At the GGA-PBEsol level, CrCoPt6 (P4mm, #99) (+2% isotropic strain within the (001) plane) shows a calculated energy gap of 0.00 eV.

According to TASK, MoRu3 (Pmm2) has a calculated energy gap of 0.00 eV.

At the SOGGA11 level, Ca2LaYIn4Si4 (C2/m) shows a calculated energy gap of 0.00 eV.

At the TPSS level, YZn2O6 (P-31m, #162) shows a calculated energy gap of 0.00 eV.

According to DFT-LDA, RhNiSi3Ge (P21/m, #11) has a calculated energy gap of 0.00 eV.

According to SOGGA11, SnGe14Si (R3m, #160) has a calculated energy gap of 0.00 eV.

According to r²SCAN, LiSr2AuO4 (P4/mmm, #123) (+1% isotropic strain within the (001) plane) has a calculated energy gap of 1.63 eV.

At the HSE level, Mg2WO5 (Cmcm) shows a calculated energy gap of 3.83 eV.

According to HSEsol, NaLiZnO2 (P3m1, #156) has a calculated energy gap of 3.27 eV.

According to GW (G₀W₀@r²SCAN), a sheet of Sn2SeTe (-2.4% biaxial strain in its plane) has a calculated energy gap of 0.40 eV.

According to HSE06+D3(BJ), Hf3S5Te (P3m1) (+3% shear strain between [11-20] and [0001]) has a calculated energy gap of 0.00 eV.

At the HSEsol level, ZrSn2S6 (P-31m) shows a calculated energy gap of 1.33 eV.

At the SCAN0 level, Sr3NbN3 (Cmcm) (on the lattice of Ca3NbN3) shows a calculated energy gap of 2.33 eV.

At the QSGW level, Al6Si5 (R-3c, #167) (uniaxial strain ∥ [0001]: -1%) shows a calculated energy gap of 1.10 eV.

According to LDA (VWN), Sc2Ti3N4 (P-3m1, #164) (+2% isotropic strain within the (0001) plane) has a calculated energy gap of 0.00 eV.

According to GAM, CsRbIrCl4Br2 (I-4m2, #119) (+3.6% (001) biaxial strain, out-of-plane dimension fixed) has a calculated energy gap of 0.00 eV.